SiN<sub>2</sub> (space group #205) | optB88-vdW | volume: 7.6 A^3/atom
ScAl<sub>5</sub>N<sub>6</sub> (space group #156) | r2SCAN meta-GGA | lowest zone-center optical phonon frequency (negative if imaginary): 85.96 1/cm | average lattice thermal conductivity at 300 K: 105.4 W/m-K | lattice thermal conductivity perpendicular to the c axis at 300 K: 139.9 W/m-K | directionally averaged lattice thermal conductivity at 300 K without isotope scattering: 105.5 W/m-K
CaAgCl<sub>3</sub> (space group #162) | GGA-PBEsol | lowest zone-center optical phonon frequency (negative if imaginary): 32.25 1/cm | relative permittivity ε<sub>r</sub> (electronic contribution, averaged over directions): 3.413 | n<sub>∞</sub> (orientational average): 1.847 | signed birefringence (n<sub>ε</sub> − n<sub>ω</sub>): -0.071
ordered Hg<sub>0.2</sub>Cd<sub>0.8</sub>S<sub>0.2</sub>Se<sub>0.8</sub> (space group #44) | r2SCAN meta-GGA | lowest zone-center optical phonon frequency (negative if imaginary): 23.43 1/cm | average lattice thermal conductivity at 300 K: 1.668 W/m-K | directionally averaged lattice thermal conductivity at 300 K without isotope scattering: 1.683 W/m-K
Ce1 Co2 P2 (space group I4/mmm) | DFT-LDA | net magnetic moment μ: 0.24 μB/atom
BeZn<sub>3</sub>O<sub>4</sub> (space group #121), at p = 5 GPa | HSE06 hybrid DFT | unit-cell parameter a: 4.346 Å | lattice constant c: 8.543 Å | crystal density: 5.540 g/cm³ | mean NN distance: 1.764 Å | shortest bond length from Be to its first coordination sphere: 1.649 Å | longest center-to-vertex distance in the Be coordination polyhedron: 1.649 Å
BeCd<sub>3</sub>TeS<sub>3</sub> (space group #160), in the BeHg<sub>3</sub>TeS<sub>3</sub> lattice | evGW0@r²SCAN | calculated bandgap energy: 2.23 eV
A15 Ti<sub>3</sub>Pt, at p = 1.5 GPa | GGA-PBEsol | lowest zone-center optical phonon frequency (negative if imaginary): 119.1 1/cm